{"compound": "Cu(100), with half a layer of Cl in fourfold hollows (c(2×2))", "system": "reaction SiMe3(NMe2) → C5H14NSi* + H* (by C-H scission, on the surface's metal atoms; SiMe3(NMe2) = (dimethylamino)trimethylsilane), 1.01 nm² supercell", "method": "r2SCAN+rVV10", "C-H distance at the transition state (a bond that the reaction breaks) [Å]": 1.81, "lower bound on the transition state's imaginary frequency [cm-1]": 463, "zero-point correction to the transition-state energy (relative to the separated reactants) [eV]": -0.10}
{"compound": "clean Mo(110)", "system": "reaction SiMe2(NMe2)2 → C6H17N2Si* + H* (by C-H scission; SiMe2(NMe2)2 = bis(dimethylamino)dimethylsilane), 1.12 nm² supercell", "method": "r2SCAN+rVV10", "C-H distance at the transition state (a bond that the reaction breaks) [Å]": 1.44, "lower bound on the transition state's imaginary frequency [cm-1]": 982, "zero-point correction to the transition-state energy (relative to the separated reactants) [eV]": -0.11}
{"compound": "silanol-terminated alpha-cristobalite SiO2 (101) surface, 4.9 OH nm⁻², all single silanols", "system": "etch step (*CH2)2(*O)SiF + H(g) → (*CH2)(*O)SiF• + *CH3 (H• breaking the Si-C back bond, from the C side; CH2 in place of two of the site's O neighbours), 1.63 nm² surface cell", "method": "r2SCAN+rVV10", "C-H distance at the transition state (a bond that the reaction forms) [Å]": 1.43, "Si-C distance at the transition state (a bond that the reaction breaks) [Å]": 2.16, "lower bound on the transition state's imaginary frequency [cm-1]": 1040}
{"compound": "clean W(110)", "system": "reaction BuCHCH2 → C6H11* + H* (by C-H scission; BuCHCH2 = 1-hexene), 1.13 nm² supercell", "method": "r2SCAN+rVV10", "C-H distance at the transition state (a bond that the reaction breaks) [Å]": 1.55, "lower bound on the transition state's imaginary frequency [cm-1]": 966, "zero-point correction to the transition-state energy (relative to the separated reactants) [eV]": -0.25}
{"compound": "clean Ru(0001)", "system": "reaction OctSH → C8H17S* + H* (by C-H scission; OctSH = 1-octanethiol), 1.57 nm² supercell", "method": "r2SCAN+rVV10", "C-H distance at the transition state (a bond that the reaction breaks) [Å]": 1.44, "lower bound on the transition state's imaginary frequency [cm-1]": 903}
{"compound": "otherwise hydrogen-terminated Ge(111) surface", "system": "reaction CH3* + H* → CH4(g) (recombinative desorption) at two neighbouring top atoms (Ge-CH3 and Ge-H), 1.25 nm² surface cell", "method": "r2SCAN+rVV10", "C-H distance at the transition state (a bond that the reaction forms) [Å]": 1.44, "Ge-C distance at the transition state (a bond that the reaction breaks) [Å]": 2.24, "Ge-H distance at the transition state (a bond that the reaction breaks) [Å]": 1.91, "lower bound on the transition state's imaginary frequency [cm-1]": 1318}
{"compound": "H-terminated Si(110) (except at the reaction site)", "system": "reaction CH3* + H* → CH4(g) (recombinative desorption) at two top atoms that surface each other across a trough (Si-CH3 and Ge-H), 1.25 nm² supercell", "method": "r2SCAN+rVV10", "C-H distance at the transition state (a bond that the reaction forms) [Å]": 1.29, "Si-C distance at the transition state (a bond that the reaction breaks) [Å]": 2.28, "Ge-H distance at the transition state (a bond that the reaction breaks) [Å]": 1.97, "lower bound on the transition state's imaginary frequency [cm-1]": 846}
{"compound": "otherwise bare GaAs(110)", "system": "reaction CH3* + H* → CH4(g) (recombinative desorption) at two top atoms that surface each other across a trough (Ga-CH3 and As-H), 1.35 nm² surface cell", "method": "r2SCAN+rVV10", "C-H distance at the transition state (a bond that the reaction forms) [Å]": 1.54, "Ga-C distance at the transition state (a bond that the reaction breaks) [Å]": 2.17, "As-H distance at the transition state (a bond that the reaction breaks) [Å]": 1.79, "lower bound on the transition state's imaginary frequency [cm-1]": 1219}
{"compound": "bare Co(0001)", "system": "reaction Ru(tmm)(CO)3 → C7H5O3Ru* + H* (by C-H scission; Ru(tmm)(CO)3 = tricarbonyl(trimethylenemethane)ruthenium), 0.84 nm² cell", "method": "r2SCAN+rVV10", "C-H distance at the transition state (a bond that the reaction breaks) [Å]": 1.73, "lower bound on the transition state's imaginary frequency [cm-1]": 869, "zero-point correction to the transition-state energy (relative to the separated reactants) [eV]": -0.29}
{"compound": "clean Pt(111)", "system": "reaction Si(nPr)(OMe)3 → C6H15O3Si* + H* (by C-H scission; Si(nPr)(OMe)3 = trimethoxy(propyl)silane), 1.07 nm² supercell", "method": "r2SCAN+rVV10", "remark": "its electronic state is in doubt", "C-H distance at the transition state (a bond that the reaction breaks) [Å]": 1.43, "lower bound on the transition state's imaginary frequency [cm-1]": 857, "zero-point correction to the transition-state energy (relative to the separated reactants) [eV]": -0.15}
{"compound": "H-terminated Si(111) (except at the reaction site)", "system": "reaction CH3* + H* → CH4(g) (recombinative desorption) at two neighbouring top atoms (Si-CH3 and Si-H), 1.15 nm² supercell", "method": "r2SCAN+rVV10", "C-H distance at the transition state (a bond that the reaction forms) [Å]": 1.34, "Si-C distance at the transition state (a bond that the reaction breaks) [Å]": 2.14, "Si-H distance at the transition state (a bond that the reaction breaks) [Å]": 2.02, "lower bound on the transition state's imaginary frequency [cm-1]": 1170}